According to PBEsol, cubic Laves phase Pt2Sr has a mean atomic volume of 19.4 Å³ per atom.